Calculations on a P-on-S substitution (P_S) (site 2 of 6) in ordered HfS₁.₂Te₀.₈ [P3m1] (1 out of 18) with DFT-LDA (remark: doubtful: the average over energy may be far from the value at the Fermi level itself, and can even change the other way) yield an average DOS within approximately ±0.4 eV of the Fermi level of 0.261 states/eV per atom. With OFR2, we obtain for Sn3Si4C3 [Cm] an average DOS within approximately ±0.4 eV of the Fermi level of 0.188 states/eV per atom. With r2SCAN meta-GGA, we obtain for a Mo-on-vanadium substitution (Mo_V) (8-fold site) in As₃CV₅ [P6₃/mcm] (1 out of 20) an average DOS within approximately ±0.4 eV of the Fermi level of 0.809 states/eV per atom. Calculations on CdCu₈MgTa₂ [P-4m2] with r2SCAN meta-GGA yield an average DOS within approximately ±0.4 eV of the Fermi level of 0.625 states/eV per atom and a formation energy referenced to the F-43m phases of MgTaCu₄ and CdTaCu₄ of -3.700 meV atom⁻¹. Calculations on a Cr-on-Co substitution (Cr_Co) in fluorite-type CoSi₂ [Fm-3m] (1 out of 8) with DFT (PBEsol) yield an average DOS within approximately ±0.4 eV of the Fermi level of 0.373 states/eV per atom. Calculations on a La-on-Sr substitution (La_Sr) (site 2 of 2) in Al₃Sr₂Zn [Cm] (1 out of 8) with optB88-vdW yield an average DOS within approximately ±0.4 eV of the Fermi level of 0.419 states/eV per atom. With HSE06 hybrid DFT, we obtain for a Pb-on-Al substitution (Pb_Al) in Al₂NiO₄ [I4₁/amd] (1 out of 8) an average DOS within approximately ±0.4 eV of the Fermi level of 0.058 states/eV per atom, a spin polarization near the Fermi level of -47.23 %, a net μ_spin per cell of 8.994 Bohr magnetons and a maximum local spin moment of 1.731 Bohr magnetons. Calculations on InO₂Sn [C2/m] with DFT-LDA yield an average DOS within approximately ±0.4 eV of the Fermi level of 0.138 states/eV per atom. Calculations on a neutral missing Cu atom (V_Cu) (next to 3 Cu, 8 Ni and 1 Ta) in Cu₅Ni₆Ta [P2/m] (24-site supercell) with r2SCAN meta-GGA yield an average DOS within approximately ±0.4 eV of the Fermi level of 0.708 states/eV per atom. With DFT (PBEsol), we obtain for N₄NbTaTi₂ [I4/mmm] an average DOS within approximately ±0.4 eV of the Fermi level of 0.435 states/eV per atom. Calculations on As₆La₅Y [C2/m] with HSE06 hybrid DFT yield an average DOS within approximately ±0.4 eV of the Fermi level of 0.059 states/eV per atom. With r2SCAN meta-GGA, we obtain for Ag₆NbTa₂ [R-3m] an average DOS within approximately ±0.4 eV of the Fermi level of 0.347 states/eV per atom and a formation energy referenced to the P6/mmm phases of NbAg₂ and TaAg₂ of -0.111 meV atom⁻¹. Calculations on a neutral Kr interstitial in ZrPd12Bi3 [P4/mmm] (32-atom cell) with SOGGA (remark: doubtful: the average over energy may be far from the value at the Fermi level itself, and can even change the other way) yield an average DOS within approximately ±0.4 eV of the Fermi level of 0.452 states/eV per atom. Calculations on a neutral Ta-on-Sn antisite (Ta_Sn) in SnTaTi₂ [P4₂/mmc] (32-site supercell) with HISS yield an average DOS within approximately ±0.4 eV of the Fermi level of 0.853 states/eV per atom. With DFT-LDA, we obtain for a B-on-C substitution (B_C) (site 2 of 8) in C₈MoSi₇ [P3m1] (doped with 4.17% boron) an average DOS within approximately ±0.4 eV of the Fermi level of 0.167 states/eV per atom. With HSE06 hybrid DFT, we obtain for GeInMg₂Sr [I4mm] an average DOS within approximately ±0.4 eV of the Fermi level of 0.227 states/eV per atom. Calculations on CuPd₂Sn [P4/mmm] with DFT (PBEsol) yield an average DOS within approximately ±0.4 eV of the Fermi level of 0.472 states/eV per atom. With SG4, we obtain for a Pb-on-Sn substitution (Pb_Sn) in L12 Pt₃Sn (1 out of 8) an average DOS within approximately ±0.4 eV of the Fermi level of 0.354 states/eV per atom. Calculations on a neutral H interstitial in WPt2Ni2 [C2/m] (30-atom cell) with HSEsol yield an average DOS within approximately ±0.4 eV of the Fermi level of 0.462 states/eV per atom. With r²SCAN+SOC, we obtain for Zn substituting for Au (site 2 of 2) in SrAuAs [P-6m2] (1 in 12) an average DOS within approximately ±0.4 eV of the Fermi level of 0.189 states/eV per atom. Calculations on ordered Hf₀.₂₅Zr₀.₇₅N [P-6m2] with DFT (PBEsol) yield an average DOS within approximately ±0.4 eV of the Fermi level of 0.262 states/eV per atom. Calculations on a neutral Ge-on-Sn antisite (Ge_Sn) (next to 4 Ge) in C₂Ge₅Si₅Sn₂ [P1] (28-site supercell) with r2SCAN meta-GGA yield an average DOS within approximately ±0.4 eV of the Fermi level of 0.093 states/eV per atom. Calculations on a neutral C vacancy (site 1 of 2) in V8GaC4 [P-1] (26-atom cell) with HSE06 hybrid DFT yield an average DOS within approximately ±0.4 eV of the Fermi level of 0.452 states/eV per atom. With r²SCAN+D3(BJ), we obtain for SrPt2Zn3 [P6/mmm] an average DOS within approximately ±0.4 eV of the Fermi level of 0.342 states/eV per atom. With HSE12s, we obtain for a Si-on-Ge substitution (Si_Ge) in Fe₂GePt₅ [Pbam] (1 out of 4) an average DOS within approximately ±0.4 eV of the Fermi level of 0.155 states/eV per atom, a net μ_spin per cell of 0.000 Bohr magnetons and a maximum local spin moment of 3.650 Bohr magnetons. With r²SCAN+D3(BJ)-ATM+SOC, we obtain for AgHfZn₁₄ [Amm2] an average DOS within approximately ±0.4 eV of the Fermi level of 0.282 states/eV per atom. Calculations on Hf3NiC [Cmcm] with WC yield an average DOS within approximately ±0.4 eV of the Fermi level of 0.668 states/eV per atom. With OFR2, we obtain for ordered Fe₃Sn₀.₅Si₀.₅ [P4/mmm] an average DOS within approximately ±0.4 eV of the Fermi level of 0.798 states/eV per atom, a spin polarization near the Fermi level of -24.15 % and a maximum local spin moment of 2.632 Bohr magnetons. Calculations on a neutral B interstitial in BaPdSb2 [P21/m] (32-atom cell) with r2SCAN meta-GGA yield an average DOS within approximately ±0.4 eV of the Fermi level of 0.376 states/eV per atom. Calculations on neutral H in an interstitial position (Hᵢ) in Ir₂RuY₄ [R-3m] (28-site supercell) with DFT (PBEsol) yield an average DOS within approximately ±0.4 eV of the Fermi level of 0.479 states/eV per atom. With MS-PBEl, we obtain for CaMgLa4Se2S4 [Pm] an average DOS within approximately ±0.4 eV of the Fermi level of 0.349 states/eV per atom and a formation energy referenced to the P2/m phases of CaMgLa₄S₆ and CaMgLa₄Se₆ of 12.25 meV atom⁻¹. Calculations on IrNi₂Sc₄Zn [R-3m] with DFT (PBEsol) yield an average DOS within approximately ±0.4 eV of the Fermi level of 0.656 states/eV per atom.